Calculated properties

* ZrSiO4 (space group I41/amd), La on Zr's site next to P on Si's site, charge 0: r²SCAN (remark: such values missed their lab check) initial-state O 1s core-level binding-energy shift relative to the perfect crystal, averaged over 2 atoms 4.5 Å from the defect center 0.06 eV, initial-state Si 2p BE shift vs. pristine bulk (one atom, 4.6 Å from defect center) -0.25 eV